Computed values

Q: What does HISS give for oxygen vacancy (V_O) close to the interface between amorphous HfO2 and amorphous InGaZnO4 (distance to interface 2 = 5.6 Å, in a-HfO2, Hf coordination number 3) (remark: one site in one model; shallow levels aren't counted; the defect moves or rebonds away from this site; a lower structure may be missing)?
A: The q for E_VBM ≤ EF ≤ E_CBM in a-InGaZnO4 is 2 e.

Task: estimate the r2SCAN result for V_O–H complex near the a-Al2O3/a-InGaZnO4 interface (in the amorphous Al2O3, 0.4 Å away from interface 2) (remark: one site in one model; shallow levels aren't counted; the passivant doesn't stay bonded at the defect; includes a wider rearrangement of the stack).
Answer: q for E_VBM ≤ EF ≤ E_CBM in a-InGaZnO4 3 e

Q: What does HSE06 give for Cl-decorated O vacancy near the interface of amorphous SiO2 on amorphous InGaZnO4 (interface model 2) (in the amorphous InGaZnO4, 3.2 Å away from interface 1) (remark: one site in one model; shallow levels aren't counted)?
A: The q for E_VBM ≤ EF ≤ E_CBM in a-InGaZnO4 is 1 e.